{"formula": "Ag₂Br₅ClNa₄", "sg": "Cmmm", "xc": "DFT (r2SCAN)", "low-frequency dielectric constant": 11.0}
{"formula": "Al₂CTi₆", "sg": "P6̄2m", "case": "lattice fixed to that of Ti₆Ga₂C", "xc": "DFT (r2SCAN)", "intrinsic resistivity at 300 K [μΩ·cm]": 44.8}
{"formula": "ordered Nb₀.₅Ta₀.₅Mo₂", "sg": "Cmm2", "xc": "optB88-vdW", "N(E) within ~0.2 eV of EF [states/eV per atom]": 0.565}
{"formula": "S₂Se₄Ti₂Zr", "sg": "P3m1", "xc": "HSE06+D3(BJ)", "remark": "without LO-TO splitting", "top zone-centre optical mode [cm^-1]": 373}
{"formula": "Ti2P2TeSe", "sg": "Imm2", "xc": "DFT (PBEsol)", "ΔHf [eV/atom]": -0.92}
{"formula": "HfMo₂Ta₈Ti", "sg": "P1̄", "xc": "hybrid DFT (HSE06)", "N(E) within ~0.4 eV of EF [states/eV per atom]": 0.907, "energy relative to the composition-weighted average of TiTa₄Mo and HfTa₄Mo in their C2/m forms [meV/atom]": 5.857}
{"formula": "Cl₄Rb₃Tl", "sg": "I4/mmm", "case": "-3% equibiaxial strain in (100)", "xc": "DFT (PBEsol)", "remark": "without LO-TO splitting", "top zone-centre optical mode [cm^-1]": 159}
{"formula": "La₃OZn", "sg": "Pm3̄m", "case": "lattice fixed to that of MgLa₃O", "xc": "DFT (PBEsol)", "remark": "doubtful", "N(E) within ~0.2 eV of EF [states/eV per atom]": 0.680}
{"formula": "Al₂In₃P₂Sb₃", "sg": "R3m", "case": "+1.5% equibiaxial strain in (0001)", "xc": "SevenNet-0 (machine-learned potential)", "atomic volume [A^3/atom]": 30.4}
{"formula": "Nb₂PtS₄Se₂", "sg": "P3m1", "xc": "mBEEF", "remark": "doubtful: it includes the strain energy of another functional's geometry", "ΔHf [eV/atom]": -0.74}
{"formula": "CuTa₂Zr₂", "sg": "I4/mmm", "xc": "DFT (PBEsol)", "N(E) within ~0.2 eV of EF [states/eV per atom]": 1.163, "shear modulus (VRH average) [GPa]": 44.92, "isotropic Young's modulus in the Voigt–Reuss–Hill (VRH) scheme [GPa]": 121.8, "C11 [GPa]": 207.8, "C12 [GPa]": 115.8, "C13 [GPa]": 120.0}
{"formula": "Au₂Mo₃Ti₃", "sg": "R32", "xc": "WC", "remark": "doubtful: it includes the strain energy of another functional's geometry", "ΔHf [eV/atom]": -0.21}
{"formula": "AgMgZn₂", "sg": "P4/mmm", "xc": "MS2", "remark": "doubtful: it includes the strain energy of another functional's geometry", "ΔHf [eV/atom]": -0.07}
{"formula": "NiCu", "sg": "Pm-3m", "xc": "OFR2", "net magnetic moment μ [Bohr magnetons per atom]": 0.09}
{"formula": "Ag₃SSe₃Ta", "sg": "R3m", "xc": "rev-vdW-DF2", "reciprocal of the direction-averaged inverse hole effective mass [m_e]": 0.670, "shear modulus (VRH average) [GPa]": 8.93, "isotropic Young's modulus in the Voigt–Reuss–Hill (VRH) scheme [GPa]": 23.55, "C11 [GPa]": 31.59, "C12 [GPa]": 13.42}
{"formula": "HfCu3Se4", "sg": "P-43m", "xc": "HSEsol", "atomic volume [A^3/atom]": 22.6}
{"formula": "Ba₃O₆Se", "sg": "R3̄", "xc": "DFT (r2SCAN)", "ΔHf [eV/atom]": -2.23}
{"formula": "Al₂Ba₂GeSiZn₄", "sg": "Amm2", "case": "[001] axis strained uniaxially by -0.75%", "xc": "DFT (LDA)", "atomic volume [A^3/atom]": 20.2}
{"formula": "LiRuF6", "sg": "R-3", "xc": "TASK", "maximum spin magnetic moment on a single atom [μ_B]": 2.269}
{"formula": "Ag₂Rb₂SeTe", "sg": "P6̄m2", "case": "-2% equibiaxial strain in (101̄0)", "xc": "DFT (LDA)", "atomic volume [A^3/atom]": 28.6}
{"formula": "CdSe₄TeZn₄", "sg": "Imm2", "xc": "DFT (r2SCAN)", "atomic volume [A^3/atom]": 25.0}
{"formula": "Hf3PbO8", "sg": "Immm", "xc": "DFT (r2SCAN)", "calculated density [g cm⁻³]": 9.318, "average nearest-neighbour interatomic distance [Å]": 2.092, "a-axis length [Å]": 6.530, "b-axis length [Å]": 6.873, "unit-cell parameter c [Å]": 6.914, "mean nearest-neighbour (NN) distance of lead for a coordination number of 6 [Å]": 2.167}
{"formula": "BBaLiO₃", "sg": "C2/m", "xc": "DFT (r2SCAN)", "ΔHf [eV/atom]": -2.75}
{"formula": "BaMgSr", "sg": "F4̄3m", "xc": "HISS", "remark": "without LO-TO splitting", "top zone-centre optical mode [cm^-1]": 140}
{"formula": "O₄Sr₂Zr", "sg": "Pbam", "xc": "DFT (LDA)", "remark": "doubtful: it includes the strain energy of another functional's geometry", "ΔHf [eV/atom]": -3.63}
{"formula": "BaCl₂O₄Sb₂Sr", "sg": "Amm2", "xc": "DFT (LDA)", "theoretical minimum direct band gap [eV]": 3.083}
{"formula": "CaNi4S8", "sg": "R-3m", "xc": "HSE03", "N(E) within ~0.4 eV of EF [states/eV per atom]": 0.634}
{"formula": "Se₆Ti₂Zr", "sg": "R3̄", "xc": "r2SCAN+D3(BJ)", "a-axis length [Å]": 6.283, "unit-cell parameter c [Å]": 18.23, "calculated density [g cm⁻³]": 5.283, "average nearest-neighbour interatomic distance [Å]": 2.573, "shortest Se–neighbor distance in the first coordination shell [Å]": 2.562, "largest Se–ligand distance in the first coordination shell [Å]": 2.663}
{"formula": "O₁₂Pb₃Sr₄Zr", "sg": "P1̄", "xc": "DFT (r2SCAN)", "a-axis length [Å]": 5.850, "b-axis length [Å]": 5.957, "unit-cell parameter c [Å]": 8.318, "calculated density [g cm⁻³]": 7.191, "average nearest-neighbour interatomic distance [Å]": 2.208, "shortest Sr–neighbor distance in the first coordination shell [Å]": 2.489}
{"formula": "D03 AlFe₃", "xc": "HSE12s", "remark": "doubtful: the cells may be in different spin or electronic states, so their differences needn't come from the stated change", "N(E) within ~0.2 eV of EF [states/eV per atom]": 0.180, "spin polarization around the Fermi energy [%]": 18.87, "maximum spin magnetic moment on a single atom [μ_B]": 3.388, "experiment": "ordered moment 2.14 μB (ordered bcc, for Fe, Fe site with eight Fe neighbours)"}
{"formula": "Ag₅Au₃V₂", "sg": "Amm2", "xc": "DFT (r2SCAN)", "mean nearest-neighbour (NN) distance of silver for a coordination number of 12 [Å]": 2.897}
{"formula": "InScGaY2N5", "sg": "Cm", "xc": "PET-MAD-S 1.6 (machine-learned potential)", "shear modulus (VRH average) [GPa]": 39.91, "isotropic Young's modulus in the Voigt–Reuss–Hill (VRH) scheme [GPa]": 108.6, "Poisson's ratio (Hill)": 0.360, "polycrystalline longitudinal sound velocity [km/s]": 5.975, "polycrystalline transverse sound velocity [km/s]": 2.791, "Debye characteristic temperature from elastic data [K]": 375.4}